First-principles data

compound	space group	system	theory	remark	result
Ba2CuGe2O7	P-421m	-	PBEsol	-	net moment 0.08 μB/atom
Sr2ErPt4Al3	P-4m2	-	PET-OMat-S (machine-learned potential)	-	energy of formation -0.98 eV/atom
HfSiO4	No. 65	ε_biax = +2.4% in the (010) plane, all other strains zero	r2SCAN	doubtful: two programs disagree under PBEsol	energy relative to the unstrained cell 27.39 meV/atom
TiNiCuAl	No. 164	-	PBEsol+DMFT	-	largest lasting moment of a d shell in the paramagnet 0.137 μB; largest instantaneous moment of a d shell 1.637 μB; mass enhancement of the quasiparticles 1.188
Sc2ZrPd	No. 123	-	N12-SX	-	calculated band gap 0.00 eV
trirutile Li2TiF6	-	under 6 GPa pressure	SOGGA	-	calculated band gap 4.57 eV
ordered In0.2Al0.8Sb0.8As0.2	No. 82	-	PBEsol	-	transverse speed of sound in a polycrystal 2.515 km/s; elastic Debye temperature 272.1 K
orthorhombic TiNiSi	-	-	AM05	-	density of states within about 0.4 eV of the Fermi level 0.541 states/eV per atom
BaVSe2H	No. 123	-	r2SCAN	not the ground state	density of states within about 0.4 eV of the Fermi level 0.452 states/eV per atom; largest spin moment on one atom 1.950 μB
Hf2CoGe	No. 11	-	PBEsol	-	energy of formation -0.62 eV/atom
Ca6Si2NF	Fm-3m	-	PET-MAD-S 1.6 (machine-learned potential)	-	energy of formation -1.24 eV/atom
Fe4ZnGa3	No. 166	uniaxially strained by -0.8% along [1-100]	HSE06	-	net moment 1.25 μB/atom
Cd4MnPd5	No. 123	ferromagnetic	HSE06	-	net moment 0.49 μB/atom
Pd4Ag2ZnGa	P4/mmm	-	optB86b-vdW	-	density of states within about 0.2 eV of the Fermi level 0.282 states/eV per atom
Hg2Be4Se3Te3	P3m1	-	HSE06	-	mean electron mass 0.15 m_e
Ti6CoCu	No. 139	-	LDA	doubtful: it includes the strain energy of another functional's geometry	energy of formation -0.13 eV/atom